harmonic transition-state theory on r2SCAN+rVV10//rev-vdW-DF2 predicts that the reaction Ti(N(CH3)2)3(Cp)* → Ti(N(CH3)2)3* + (Cp)* on Si-terminated C54-TiSi2(111) precovered with 7.7 CH3 per nm² (1.82 nm² cell) (remark: the same calculation in rev-vdW-DF2 missed its lab check on clean surfaces' barriers; the surface itself rearranges; an adsorbed state may be short-lived; only an estimate, as no saddle converged; may be too fast, as any rise to the separated fragments isn't counted) has a log10 of the forward rate constant in s⁻¹ (200 °C) of -10.3, a log10 of the forward rate constant in s⁻¹ (300 °C) of -6.1 and a log10 of the forward rate constant in s⁻¹ (400 °C) of -3.1. harmonic transition-state theory on RPBE//rev-vdW-DF2 gives Ir(CH2CHCH2)3* → Ir(CH2CHCH2)2(CH2CCH2)* + H* on Ir(211) precovered with 5.5 H/nm² (simulation cell of 1.82 nm² in the surface plane) (remark: may be too fast, as any rise to the separated fragments isn't counted) a log10 of the forward rate constant in s⁻¹ (200 °C) of 4.5, a log10 of the forward rate constant in s⁻¹ (300 °C) of 5.9 and a log10 of the forward rate constant in s⁻¹ (400 °C) of 6.9. harmonic transition-state theory on RPBE//rev-vdW-DF2 gives *RuF5 → *RuF4 + *F on Ru(0001) predosed with oxygen to 9.8 atoms nm⁻² (simulation cell of 1.02 nm² in the surface plane) (remark: may be too fast, as any rise to the separated fragments isn't counted) a log10 of the forward rate constant in s⁻¹ (200 °C) of -5.4, a log10 of the forward rate constant in s⁻¹ (300 °C) of -2.3, a log10 of the forward rate constant in s⁻¹ (400 °C) of -0.2 and a log10 of the reaction probability per collision from the gas (300 °C, if the layer doesn't block it) of -14.0. harmonic transition-state theory on optB88-vdW//rev-vdW-DF2 predicts that the surface reaction BH2N(C(CH3)(NCH3))(CH3)(ads) → Me-amd(ads) + BH2(ads) on Rh(111) (Me-amd: N,N'-dimethylacetamidinate) (remark: the same calculation in rev-vdW-DF2 missed its lab check on barriers; a lower, chelated state may have been missed) has a log10 of the forward rate constant in s⁻¹ (200 °C) of 5.8, a log10 of the forward rate constant in s⁻¹ (300 °C) of 7.2 and a log10 of the forward rate constant in s⁻¹ (400 °C) of 8.1. harmonic transition-state theory on optB88-vdW//rev-vdW-DF2 predicts that elimination of one N(CH3)2 ligand from surface-bound Mo((CH3)3CN)2(N(CH3)2)2, leaving Mo((CH3)3CN)2(N(CH3)2)* and N(CH3)2* on Mo(321) with a 5.4 Si/nm² precoverage (simulation cell of 1.67 nm² in the surface plane) (remark: the same calculation in rev-vdW-DF2 missed its lab check on clean surfaces' barriers; may be too fast, as any rise to the separated fragments isn't counted) has a log10 of the forward rate constant in s⁻¹ (200 °C) of 12.5, a log10 of the forward rate constant in s⁻¹ (300 °C) of 12.6, a log10 of the forward rate constant in s⁻¹ (400 °C) of 12.7 and a log10 of the reaction probability per collision from the gas (300 °C) of 0.0. harmonic transition-state theory on r2SCAN+rVV10//rev-vdW-DF2 predicts that the surface dissociation step SiHI2* + * → SiHI* + I* on Co/Si-terminated CoSi2(110) (remark: the same calculation in rev-vdW-DF2 missed its lab check on barriers) has a log10 of the forward rate constant in s⁻¹ (200 °C) of 12.1, a log10 of the forward rate constant in s⁻¹ (300 °C) of 12.2, a log10 of the forward rate constant in s⁻¹ (400 °C) of 12.2 and a log10 of the backward rate constant in s⁻¹ (300 °C, per site at unit coverages) of 8.6. harmonic transition-state theory on RPBE//rev-vdW-DF2 gives the reaction Mo((CH3)3CN)2(N(CH3)2)2* → Mo((CH3)3CN)(N(CH3)2)2* + (CH3)3CN* on Si-terminated Mo5Si3(110) (remark: the reactant is unbound in this method, so this means little) a log10 of the forward rate constant in s⁻¹ (200 °C) of -12.4, a log10 of the forward rate constant in s⁻¹ (300 °C) of -8.4 and a log10 of the forward rate constant in s⁻¹ (400 °C) of -5.5. harmonic transition-state theory on RPBE//rev-vdW-DF2 gives cyclo[C(CHCH)CCCHCH](ads) → CHCHCCHCHCC(ads) on the Al-terminated (100) surface of NiAl a log10 of the forward rate constant in s⁻¹ (200 °C) of -8.3, a log10 of the forward rate constant in s⁻¹ (300 °C) of -4.6, a log10 of the forward rate constant in s⁻¹ (400 °C) of -1.9 and a log10 of the backward rate constant in s⁻¹ (300 °C) of 1.0. harmonic transition-state theory on r2SCAN+rVV10//rev-vdW-DF2 predicts that the reaction SiI3CH3* → CH3* + SiI3* on Mo/Si-terminated tetragonal MoSi2(110) (remark: the same calculation in rev-vdW-DF2 missed its lab check on barriers; a much lower path may exist) has a log10 of the forward rate constant in s⁻¹ (200 °C) of -7.0, a log10 of the forward rate constant in s⁻¹ (300 °C) of -3.4, a log10 of the forward rate constant in s⁻¹ (400 °C) of -0.9, a log10 of the backward rate constant in s⁻¹ (300 °C, per site at unit coverages) of -0.5 and a log10 of the reaction probability per collision from the gas (300 °C) of 0.0. harmonic transition-state theory on r2SCAN+rVV10//rev-vdW-DF2 predicts that the reaction AlH(iPr-amd)* → Al(iPr-amd)* + H* on Co(0001) (iPr-amd: N,N'-diisopropylacetamidinate) (remark: the same calculation in rev-vdW-DF2 missed its lab check on barriers; its magnetic state may differ from rev-vdW-DF2's) has a log10 of the forward rate constant in s⁻¹ (200 °C) of 8.5, a log10 of the forward rate constant in s⁻¹ (300 °C) of 9.3 and a log10 of the forward rate constant in s⁻¹ (400 °C) of 9.8. harmonic transition-state theory on rev-vdW-DF2 gives the elementary step *Hf(NH)F → *Hf(HF)N on the Hf/N-terminated (100) surface of HfN (remark: this method missed its lab check on barriers; probably too high; no saddle, and the path may rise further; a reactant or product has no intact minimum) a log10 of the forward rate constant in s⁻¹ (200 °C) of -17.8, a log10 of the forward rate constant in s⁻¹ (300 °C) of -12.2 and a log10 of the forward rate constant in s⁻¹ (400 °C) of -8.2. harmonic transition-state theory on optB88-vdW//rev-vdW-DF2 predicts that the reaction Ru(EtCp)* → Ru(cyclo[C(CH2CH2)CHCHCHCH])* + H* on Al/Ru-terminated RuAl(110) (remark: the same calculation in rev-vdW-DF2 missed its lab check on barriers) has a log10 of the forward rate constant in s⁻¹ (200 °C) of 5.6, a log10 of the forward rate constant in s⁻¹ (300 °C) of 6.8, a log10 of the forward rate constant in s⁻¹ (400 °C) of 7.6 and a log10 of the backward rate constant in s⁻¹ (300 °C, per site at unit coverages) of 8.7. harmonic transition-state theory on rev-vdW-DF2 predicts that F transfer from adsorbed SiF2N(CH3)2 to the Ni/Si-terminated NiSi(010) surface (unit cell with b < a < c) to give SiFN(CH3)2* and F* (remark: this method missed its lab check on barriers) has a log10 of the forward rate constant in s⁻¹ (200 °C) of 7.7, a log10 of the forward rate constant in s⁻¹ (300 °C) of 8.6, a log10 of the forward rate constant in s⁻¹ (400 °C) of 9.2 and a log10 of the backward rate constant in s⁻¹ (300 °C, per site at unit coverages) of 4.4.